Simulation summary

With r2SCAN, we obtain for V$_2$Ni$_{12}$Si$_7$ [P-3] a magnetic moment of 0.3 μ_B/atom. With PBEsol, we obtain for Mn$_3$Pt [P-4m2] (+1.6% uniaxial strain along [100]) a magnetic moment of 0.0 μ_B/atom. With LDA, we obtain for NbVI$_6$ [P-31m] (+1.5% uniaxial strain along [11-20], other dimensions held) a magnetic moment of 0.4 μ_B/atom. Calculations on CrCo$_2$Ge [P4/mmm] with PBEsol yield a magnetic moment of 1.0 μ_B/atom. With vdW-DF-cx, we obtain for TiFe$_5$ [F-43m] (remark: doubtful) a magnetic moment of 1.7 μ_B/atom. With r2SCAN, we obtain for FeCo$_2$Ir$_2$ZnGa$_2$ [Fmm2] a magnetic moment of 0.7 μ_B/atom. Calculations on ordered Hf$_{0.5}$Zr$_{0.5}$VSe$_4$ [P2/m] (at 3 GPa) with HSE06+D3(BJ) yield a magnetic moment of 0.2 μ_B/atom. With LDA, we obtain for Sc$_6$Ru$_4$FeCo [P4/mmm] a magnetic moment of 0.1 μ_B/atom. With HISS, we obtain for ScBiFe$_2$O$_6$ [R3] (spins ferromagnetic) a magnetic moment of 1.0 μ_B/atom. Calculations on BiCrF$_6$ [R-3] with r2SCAN (remark: doubtful: it relaxed to a cell whose proportions differ from the given one's by over 8%) yield a magnetic moment of 0.4 μ_B/atom. With LDA, we obtain for IrAlCoCu [P3m1] a magnetic moment of 0.1 μ_B/atom. Calculations on La$_6$IrO$_{12}$ [R-3] (+2% biaxial strain in the (0001) plane) with HSE06 (remark: doubtful: the run may have ended in a false, metastable or unconverged electronic or spin state) yield a magnetic moment of 0.1 μ_B/atom. Calculations on Fe2Pt [P-3m1] with PBEsol+SOC yield a magnetic moment of 2.0 μ_B/atom. With AM05, we obtain for CeAu2In [Fm-3m] a magnetic moment of 0.1 μ_B/atom. With PBEsol, we obtain for L12 UPb$_3$ a magnetic moment of 0.0 μ_B/atom. Calculations on Ta$_3$MoCo$_2$Cu$_2$ [P4mm] with LDA yield a magnetic moment of 0.1 μ_B/atom.